First-principles data

| compound | space group | case | theory | remark | result |
|---|---|---|---|---|---|
| ScTiN | Pnma | - | hybrid DFT (HSE06) | - | average DOS within approximately ±0.4 eV of the Fermi level 0.513 states/eV per atom |
| Nb5Mo4Ru | P4/mmm | (110) surface, 6.8 Å film | DFT-PBEsol | - | surface formation energy 2.91 J m⁻² |
| La₂SnO | P4/nmm | - | SevenNet-0 (machine-learned potential) | - | average volume per atom 26.6 Å3/atom |
| Rb₂NbCl₆ | Fm3̄m | Ta-for-Nb substitution (TaNb), 1 of 4 replaced | DFT (r2SCAN) | - | ΔE_sub -0.06 eV |
| CuGeO₃ | C2/m | two-dimensional (2D) nanosheet, 1-layer-thick film | HSE06+D3 | not the ground state | ionization energy 8.18 eV |
| V₄CrCo | P4/mmm | - | hybrid DFT (HSE06) | - | calculated energy gap 0.00 eV |
| Ag₂HgGeS₄ | I4̄ | - | DFT-PBEsol | - | formation enthalpy -0.25 eV atom⁻¹ |
| BaPt₄Si₄ | I4/m | (001) surface plane, t_film = 6.9 Å | DFT-PBEsol | - | vacuum work function 4.23 eV |
| CeHg | Pm-3m | (110) surface, 8.0 Å film | DFT (LDA) | - | vacuum work function 3.55 eV |
| stannite Cu₂CdSiTe₄ | - | (100) surface plane, t_film = 12.2 Å | DFT (LDA) | doubtful: it includes the strain energy of another functional's geometry | surface formation energy 0.76 J m⁻² |
| Hf₂N | Pnnm | (001) surface plane, t_film = 8.0 Å | DFT (r2SCAN) | - | vacuum work function 3.29 eV |
| TiSnS₄ | I4̄ | Al-for-Ti substitution (AlTi), 1 of 5 replaced | DFT (r2SCAN) | - | M_tot per cell 0.999 μ_B; largest local spin magnetic moment μ_spin 0.106 μ_B |